Simulation summary

Formula	Space group	System	Functional	Remark	Result	measured
CsGaAsH	P3m1, No. 156	on the lattice of CsGaPH	GGA-PBEsol	doubtful	mean high-frequency relative permittivity 7.974; n∞ (orientational average) 2.824	-
Ag₂VPO₆	C2/m, No. 12	at 8 GPa	GGA-PBEsol	-	mean high-frequency relative permittivity 5.747; n∞ (orientational average) 2.397	-
BaSr₂H₃O₃Br₃	R3, No. 146	-	DFT-LDA	-	mean high-frequency relative permittivity 3.259; n∞ (orientational average) 1.805; extraordinary minus ordinary refractive index -0.050	-
HgF2	Pnma	-	r²SCAN	-	mean high-frequency relative permittivity 3.787; n∞ (orientational average) 1.946	-
CsK₃Au₂Bi₂	Pm, No. 6	-	GGA-PBEsol	doubtful	mean high-frequency relative permittivity 9.070; n∞ (orientational average) 3.012	-
ordered Cs₀.₅K₀.₅O	C2/c, No. 15	-	r²SCAN	-	mean high-frequency relative permittivity 2.782; n∞ (orientational average) 1.668	-
H₂MgO₂	Cm, No. 8	-	r²SCAN	-	mean high-frequency relative permittivity 2.544; n∞ (orientational average) 1.595	H2MgO2 (brucite, P-3m1): electronic permittivity 2.5 (single crystal, along c, square of measured refractive index), refractive index 1.566 (single crystal, at 589 nm, mean of principal indices)
CsTlTe	P3m1, No. 156	-	r²SCAN	-	mean high-frequency relative permittivity 6.105; n∞ (orientational average) 2.471	-